DFT results

With transition-state theory on CCSD(T)//PBE0-D3(BJ) with Lindemann falloff, we obtain for the gas-phase reaction Al(Me-amd)(CH3)2 → Al(CH3)3 + CH3NCNCH3 (Me-amd: N,N'-dimethylacetamidinate) (remark: the same calculation in ωB97M-V missed its lab check on main-group rates; the saddle lies below the separated products; a bond opens before this saddle, over an unknown barrier) an upper-limit log10 k (k in s⁻¹) at 300 °C with 100 Pa of N2 as bath gas of -9.5.

With transition-state theory on optB88-vdW//r2SCAN+rVV10, we obtain for the reaction Ru(tmm)(CO)3 → Ru(tmm)(CO)2* + CO* (Ru(tmm)(CO)3 = tricarbonyl(trimethylenemethane)ruthenium) at a full inhibitor layer of butanal (bound by butanal → C4H7O* + ½ H2; 5.9 per nm²), less one molecule per cell, on Mo(110) (clean surface) (1.54 nm² supercell, gas pressure 10 Pa) (remark: not checked against measurements; from a constrained structure, not a true saddle; the inhibitors move aside, over an unknown barrier; the top may be a constrained point on the way into the layer; with estimated vibrations) an Arrhenius activation energy for reaction from the adsorbed state (250 °C) of 1.86 eV, a common logarithm of the forward reaction rate coefficient (per second, from the adsorbed state) at 250 °C of -6.9 and a lg of the reactive collision probability at the surface at 250 °C of -20.9.

With RPBE//rev-vdW-DF2, we obtain for the reaction AlH2(acac)* → AlH(acac)* + H* on Al/Ir-terminated IrAl(110) (acac: acetylacetonate) (remark: a bond is so stretched that an adsorbate may be little more than its pieces) a reaction barrier measured from the adsorbed reactant of 0.18 eV.

With CCSD(T)//PBE0-D3(BJ), we obtain for the gas-phase reaction Ge(MeCp)2 → Ge(MeCp) + MeCp (remark: not checked against measurements) an enthalpy of bond dissociation at 298 K of 267.2 kJ/mol.

With PBEsol on HSE06 geometries, we obtain for a Ti_Hf center in monoclinic hafnium dioxide (charge +1, spin 1/2, about C1 symmetry, nucleus: O with 1 Ti at 1.88 Å and 2 Hf at 2.16 to 2.21 Å, 2.6 Å from the atom with the most spin) a ¹⁷O isotropic hyperfine coupling constant of -7.49 MHz, an A_dip(¹⁷O) (A∥ = A_iso + 2A_dip) of -16.1 MHz, an e²qQ/h for ¹⁷O of -1.65 MHz and a spin-up minus spin-down electron count in the atom's Voronoi cell of 0.105 electrons.

With ωB97X-D3(BJ), we obtain for gaseous CdCl2 (name: cadmium dichloride) a center-to-ligand Cd-Cl separation of 2.262 angstrom and an angle subtended at Cd by two Cl atoms of 180 degrees.

With HSE06 ΔSCF on r2SCAN geometries, we obtain for an In atom (neighbours O at 2.06, 2.16, 2.27 and 2.36 Å; H at 1.83 and 2.04 Å; nearest metal Zn at 3.38 Å; 1.83 Å from the defect) at an O vacancy holding two H (charge 0; as two H on metals; the missing O was bonded to 4 In; nearest metals In at 2.1 Å, In at 2.1 Å, In at 2.3 Å, In at 2.5 Å and In at 3.5 Å) in amorphous In-Zn oxide (In:Zn = 1:1) (remark: not checked against measurements; a learned potential made the glass; includes a lasting rearrangement of the glass) a ΔBE(In 3d) relative to the In mean in the defect-free film of -0.05 eV.

With optB88-vdW//rev-vdW-DF2, we obtain for the reaction CH2C(CH)CH2O* + O* → CH2C(C)CH2O* + OH* on Ru(10-15) (remark: the same calculation in rev-vdW-DF2 missed its lab check) an Ea relative to separately adsorbed reactants of 1.17 eV.

With harmonic transition-state theory on optB88-vdW//rev-vdW-DF2, we obtain for the reaction C2H5* → CH3CH* + H* on Ni/Si-terminated NiSi(010) (axes b < a < c) (remark: the same calculation in rev-vdW-DF2 missed its lab check on barriers) a log10(kf/s⁻¹) at 200 °C of 0.7, a log10(kf/s⁻¹) at 300 °C of 2.9, a log10(kf/s⁻¹) at 400 °C of 4.4 and a log10 of the reverse rate constant in s⁻¹ at 300 °C, per site at unit coverages of 2.1.

Calculations on a C atom (in C4H10Ga; bonded to 3 H and C; one of 2 alike) of reacted GaEt3 (split into C4H10Ga (on O) and C2H5 (on Ga)) on bare amorphous InGaZnO4 (coverage 0.86 per nm²) with r2SCAN ΔSCF on r2SCAN+rVV10 geometries (remark: not checked against measurements; one small patch, and a learned potential made the glass; other products may be lower) yield a C 1s XPS chemical shift vs. C bonded to 3 H and one C in gaseous TEGa of -0.45 eV, an initial-state part of the C 1s shift (relative to C bonded to 3 H and C in gaseous GaEt3) of 0.67 eV and a final-state (screening) part of the C 1s shift (relative to C bonded to 3 H and C in gaseous GaEt3) of -1.12 eV.

With RPBE//rev-vdW-DF2, we obtain for the reaction Ir(acac)* + H* → Ir* + Hacac* on Ir(111) (Hacac: acetylacetone (enol), acac: acetylacetonate) (remark: this method puts whole depositions too far uphill) a surface reaction energy ΔE, each adsorbate in its own cell of 0.87 eV.

With HSE06, we obtain for a dangling bond of N3≡Si• type near the Si3N4 interface with both polar faces of GaN (amorphous Si3N4 on GaN(000-1) (N face), interface no. 2, 1.0 Å from the interface into the Si3N4) (remark: one site in one model) a total spin moment in charge state +1 of 0.00 μB, a shortest bond distance from the Si atom, to a neighbouring N, charge state +1 of 1.722 angstrom and a net atomic charge on the Si atom from IAO population analysis, charge state +1 of 1.46 e.